DFT results

PBEsol run on single adatom of Mo on the Cu(100) substrate capped with one pseudomorphic Pd layer (remark: not checked against measurements; the adatom is metastable, as it's lower once it enters or rearranges the surface; the adatom is partly embedded, or the surface buckles under it; probably depends on the cell's size; functionals disagree on its spin; the added element's arrangement is assumed) finished: hopping diffusion barrier in the easiest direction = 0.499 eV, barrier for exchange with a surface atom = 0.498 eV